First-principles data

zinc-blende GaP (space group F-43m), Zr on Ga's site, net spin 1 μB at charge 0 and 2 μB at charge -1 / HISS (remark: this method missed its lab check) / charge-state transition level (0/-) referenced to the VBM: 2.25 eV / charge-state transition level (0/-) under the CBM: 0.29 eV
monoclinic hafnium(IV) oxide (space group No. 14), hafnium-site vacancy adjacent to a sulfur substitutional on oxygen (V_Hf–S_O), charge -1, spin 1/2, on the O site with 3 Hf at a mean 2.08 Å, about C1 symmetry, nucleus: O with 2 Hf at 1.96 to 1.98 Å, 2.37 Å from the atom with the most spin / r2SCAN on HSE06 geometries (remark: this charge is never the stable one) / ¹⁷O C_Q: -1.96 MHz / atomic spin population (Voronoi partitioning): 0.190 electrons
clean anatase TiO2(001), etch step CHF3(g) → CF2 (near the surface, with no covalent bond to it) + F (on 1 Ti) + H (on 1 O), with the surface's Ti-O parted (CHF3 breaking its C-F bond), cell area 1.28 nm² / ωB97M-V//r2SCAN+rVV10 (remark: not checked against measurements; a higher saddle may lie on the way; other bonds change too; the saddle covers only a later part of the step; the saddle covers only part of the step; the surface is metastable, as it has a lower form) / energy barrier for the back reaction: 0.40 eV
proton dissociation step [Cr(NO3)(H2O)5]^2+ <=> [Cr(NO3)(OH)(H2O)4]^+ + H^+ in water, ligand, in any protonation state: nitrate / r2SCAN-D4/SMD//B3LYP-D4 with no outer waters and a literature proton hydration energy (remark: the same calculation in ωB97M-V/SMD missed its lab check; the method's mean absolute error on like measurements is 4.0 log units; a structure keeps a stray imaginary mode) / acid ionization constant (pK_a) at 25 °C: -2.7
SiC (carborundum) (space group No. 216), [110] compression with full transverse and shear relaxation / RPBE / compressive Cauchy stress at a compressive strain of 0.8%: 3.61 GPa / compressive Cauchy stress at a compressive strain of 2%: 9.36 GPa / compressive Cauchy stress at a compressive strain of 4%: 19.7 GPa / compressive Cauchy stress at a compressive strain of 6%: 31.2 GPa / compressive Cauchy stress at a compressive strain of 8%: 43.9 GPa / compressive Cauchy stress at a compressive strain of 10%: 57.9 GPa
In-Ga-Zn oxide (amorphous, 5:1:6 metal atomic ratio), O atom (bonded to 1 In and 2 Zn; 3.55 Å from the defect) at an O vacancy (charge 0; the missing O was bonded to 2 In and 2 Zn; nearest metals In at 1.8 Å, In at 1.9 Å, Zn at 2.0 Å, Zn at 2.6 Å and Ga at 3.7 Å) / r²SCAN (remark: such values missed their lab check; a learned potential made the glass) / ¹⁷O quadrupole coupling C_Q (eQV_zz/h): 2.66 MHz / electric-field-gradient (EFG) asymmetry η: 0.70
amorphous Si3N4 with 4.3 NH2 and 4.3 NH per nm², band of the antisymmetric N-H stretch of NH2 bonded to Si (the lower in wavenumber of 2 such; one mode per cell) at the reacting site before the step N-H* + Hf(NMe2)4 → N-Hf(NMe2)3* + HNMe2, 1.2 nm² cell / GGA-PBEsol (remark: not checked against measurements; one small patch, and a learned potential made the glass; rough, from few k-points) / absolute IR intensity A per cell (E ∥ surface, both directions summed): 16 km/mol
Hf (hafnium metal) (space group No. 194), diffusion of interstitial carbon, along the fastest diffusion direction, nearly isotropic / PBEsol + harmonic transition-state theory on rescaled r2SCAN geometries and vibrations (remark: the same calculation in r2SCAN missed its lab check on diffusivities) / common logarithm of the diffusion constant in m² s⁻¹ at 100 °C: -41.8 / common logarithm of the diffusion constant in m² s⁻¹ at 400 °C: -25.7 / common logarithm of the diffusion constant in m² s⁻¹ at 800 °C: -18.2 / diffusion E_a (local Arrhenius slope, 400 °C): 2.68 eV / log₁₀ of the diffusivity prefactor in m²/s at 400 °C: -5.6
AlN (aluminium nitride), zinc substitutional on aluminum (Zn_Al), charge +1, spin 1, about Cs symmetry, nucleus: Al with 4 N at 1.87 to 1.93 Å, 1.93 Å from the atom with the most spin / PBEsol on HSE06 geometries (remark: the isotropic part lacks core polarization) / ²⁷Al Fermi contact coupling A_iso: -6.86 MHz / ²⁷Al anisotropic hyperfine constant b (A∥ = a + 2b): 0.66 MHz
(111) crystal plane of beta-phase PbF2, as a surface, reaction Pb* + 2 F* + C2H6(g) → Pb vacancy + PbF(C2H5)(g) + HF(g) at a top Pb atom (originally bonded to 7 F), cell area 1.35 nm² / ωB97M-V//r2SCAN+rVV10 (remark: r2SCAN+rVV10 missed its lab check on which materials etch; may include a rearrangement of the surface; the vacancy's form may be peculiar to r2SCAN+rVV10) / ΔE_rxn per atom removed (overall reaction): 4.45 eV
surface-hydroxylated m-ZrO2(001) (7.5 OH_br/nm²), N atom (in C6H17HfN2O; bonded to 2 C and Hf; one of 2 alike) of the adsorbed product of the step O-Hf(NEtMe)3* + H2O → O-Hf(NEtMe)2(OH)* + HNEtMe (earlier: Hf(NEtMe)4 binds at O-H and loses NEtMe as HNEtMe), 0.93 nm⁻² coverage / HSE06 ΔSCF on r2SCAN+rVV10 geometries (remark: not checked against measurements; the product may have lower forms) / binding-energy offset of the N 1s photoemission line from that of N bonded to one Hf and 2 C in Hf(NMeEt)4 gas: -0.61 eV
α-cristobalite SiO2(101) with a single-silanol density of 4.9 nm⁻², those unreacted O-H bonds that were held in place (5 per cell) around the step O-MoCl4* + H2O → O-MoCl3(OH)* + HCl (earlier: MoCl5 binds at O-H and loses Cl as HCl), simulation cell of 1.6 nm² / finite-field PBEsol (remark: not checked against measurements; each bond is taken as a local mode) / combined infrared band strength of their stretches prior to the step, for polarisation normal to the surface: 158 km/mol
alpha-Al2O3 (space group R-3c), La on Al's site next to interstitial Cu, charge +1, atom: Al with 6 O at 1.81 to 2.11 Å and 1 Cu at 2.17 Å, 2.2 Å from the defect / HSE06 ΔSCF on r2SCAN geometries (remark: such values missed their lab check, which had only other elements) / Al 2p core-level shift (CLS) referenced to the ideal bulk crystal: 0.27 eV
Ta(C2H5)F4 + Zn(C2H5)2 → Ta(C2H5)2F3 + Zn(C2H5)F (gas-phase ligand exchange) / collision-limit rate theory on PBE0-D3(BJ)//ωB97X-D3(BJ) (remark: not checked against measurements; no saddle was found, and the real rate may be far lower; one step's saddle wasn't found in DFT) / log10 rate constant (upper bound, cm3 molecule-1 s-1, 100 °C, high-P limit): -18.0 / log10 rate constant (upper bound, cm3 molecule-1 s-1, 200 °C, high-P limit): -16.2 / log10 rate constant (upper bound, cm3 molecule-1 s-1, 300 °C, high-P limit): -15.0 / log10 rate constant (upper bound, cm3 molecule-1 s-1, 400 °C, high-P limit): -14.2
La at the Cu(111)/β-Si3N4(0001) coincidence interface, substitutional on Cu (0.3 Å from the interface plane, one solute per 0.50 nm²), 9:1 commensurate cells, misorientation 0°, Si3N4 strains -0.3% and -0.3% / r²SCAN (remark: not checked against measurements; an idealized interface, with no sites tried inside the Si3N4; the solute relaxes over 1 Å off that site) / E_seg relative to a substitutional site in bulk Cu (negative if bound): -2.64 eV
TiN(111) with a full layer of O on the sites of the next N layer and H on one O in three, band of the symmetric Mo-O stretch of O bonded to Mo (one mode per cell) at the reacting site after the step O-H* + MoO2Cl2 → O-MoO2Cl* + HCl, simulation cell of 0.9 nm² / GGA-PBEsol (remark: an idealized termination; the product may have lower forms) / average length of the bonds undergoing the stretching vibration: 1.710 Å